Within PET-OMat-S (machine-learned potential), the Nb2AuC(11-20) surface in No. 160 (4.7 Å thick film) is found to have a surface energy of 2.1 J/m2. the sphalerite-type CdSe(110) surface (6.5 Å thick film) was studied in LDA, where its surface energy equals 0.5 J/m2. Within rev-vdW-DF2, the La2PtSe(11-20) surface in No. 194 (10.3 Å thick film) (remark: doubtful: it includes the strain energy of another functional's geometry) is found to have a surface energy of 1.1 J/m2. Within PET-OMat-S (machine-learned potential), the Pt2PdSn6(10-10) surface in No. 164 (15.7 Å thick film) is found to have a surface energy of 0.6 J/m2. Within PET-OMat-S (machine-learned potential), the (001) surface of MnRhP in Pnma (3.5 Å film) is found to have a surface energy of 1.5 J/m2. the RbInPo(001) surface in No. 63 (8.3 Å thick film) was studied in PET-MAD-S 1.6 (machine-learned potential), where its surface energy equals 0.3 J/m2. the ScZrGa4(010) surface in No. 44 (13.1 Å thick film) was studied in r²SCAN, where its surface energy equals 1.6 J/m2. the Sc2Te3(0001) surface in No. 167 (9.9 Å thick film) was studied in SCAN+rVV10 (remark: doubtful: it includes the strain energy of another functional's geometry), where its surface energy equals 0.1 J/m2. Within PBEsol, the Cs2TaBr6(110) surface in No. 225 (3.8 Å thick film) is found to have a surface energy of 0.1 J/m2. the U2Ni3Al(10-10) surface in No. 194 (8.9 Å thick film) was studied in PBEsol, where its surface energy equals 2.1 J/m2. Within r²SCAN, the CuInSn(101) surface in No. 131 (14.6 Å thick film) is found to have a surface energy of 0.6 J/m2. the Mg2CdZn2Te5(100) surface in No. 119 (8.9 Å thick film) was studied in AM05 (remark: doubtful: it includes the strain energy of another functional's geometry), where its surface energy equals 0.3 J/m2. the EuIn2Ir4Ge4(001) surface in No. 121 (8.7 Å thick film) was studied in r²SCAN, where its surface energy equals 1.7 J/m2. the PbCdZn2Se4(100) surface in No. 82 (9.2 Å thick film) was studied in PBEsol, where its surface energy equals 0.3 J/m2. Within r²SCAN+rVV10, the BaCaBiBr(10-11) surface in No. 166 (9.0 Å thick film) is found to have a surface energy of 0.6 J/m2. Within r²SCAN, the Zr4CoPd(101) surface in No. 124 (6.2 Å thick film) is found to have a surface energy of 1.8 J/m2. Within r²SCAN+rVV10, the Nb2WTiO8(010) surface in No. 65 (3.4 Å thick film) is found to have a surface energy of 1.4 J/m2. the MoPd7(100) surface in No. 139 (9.7 Å thick film) was studied in MEAM (force field), where its surface energy equals 1.8 J/m2. Within HSE06, the B4CO4(110) surface in No. 82 (8.1 Å thick film) is found to have a surface energy of 1.2 J/m2. Within r²SCAN, the Ti4RuPd(110) surface in No. 123 (6.5 Å thick film) is found to have a surface energy of 2.2 J/m2. Within r²SCAN, the SrAg2GaSn(010) surface in No. 44 (9.0 Å thick film) is found to have a surface energy of 0.8 J/m2. the CsPbTlCl6(11-20) surface in No. 149 (14.4 Å thick film) was studied in TM (remark: doubtful: it includes the strain energy of another functional's geometry), where its surface energy equals 0.1 J/m2. Within HSE06, the Pb4SnSe2Te3(010) surface in No. 8 (8.9 Å thick film) is found to have a surface energy of 0.2 J/m2. Within r²SCAN+rVV10, the V3C(100) surface in No. 62 (8.2 Å thick film) is found to have a surface energy of 3.8 J/m2.